{"compound": "monoclinic ZrO2", "system": "complex of a C atom occupying an O lattice site and a N atom occupying an O lattice site (C_O–N_O), charge 0, spin 1/2, on the O site with 4 Zr at a mean 2.21 Å and the O site with 3 Zr at a mean 2.09 Å, about C1 symmetry, nucleus: Zr with 6 O at 2.08 to 2.21 Å and 1 C at 2.46 Å, 3.04 Å from the atom with the most spin", "method": "HSE06 hybrid DFT", "remark": "this charge is never the stable one; the isotropic part is numerically unsure by about 3 MHz; the isotropic part lacks core polarization", "principal ⁹¹Zr hyperfine value (smallest in size) [MHz]": -52.0, "principal ⁹¹Zr hyperfine value (middle in size) [MHz]": -52.4, "principal ⁹¹Zr hyperfine value (largest in size) [MHz]": -83.0}
{"compound": "HfZrO4", "space_group": "Pc", "system": "Ga on Hf's site next to Ga on Hf's site, polar orthorhombic phase, Hf and Zr in alternate (001) planes, charge -1, spin 1/2, about C1 symmetry, nucleus: Zr with 7 O at 2.03 to 2.29 Å, 2.19 Å from the atom with the most spin", "method": "HSE06 hybrid DFT", "remark": "this charge is never the stable one; the isotropic part is numerically unsure by about 3 MHz; the isotropic part lacks core polarization", "principal ⁹¹Zr hyperfine value (smallest in size) [MHz]": 6.27, "principal ⁹¹Zr hyperfine value (middle in size) [MHz]": 7.36, "principal ⁹¹Zr hyperfine value (largest in size) [MHz]": 7.90}